Simulation summary

* Ca₂GeSe₄ (Cmmm), in the Ca₂SnSe₄ lattice: r2SCAN meta-GGA mean NN distance 2.724 angstrom, ⟨d_NN⟩ (Ge site, 6-fold coordination) 2.657 angstrom